bare Pd(111), Ru atom (bonded to 4 O) of intact adsorbed RuO4, coverage 0.95 per nm² by r²SCAN+rVV10 → minimum bond distance r$_{min}$(Ru–O) 1.69 Å, longest Ru–O bond length 1.77 Å, height relative to the topmost heavy atom of the surface before adsorption 2.7 Å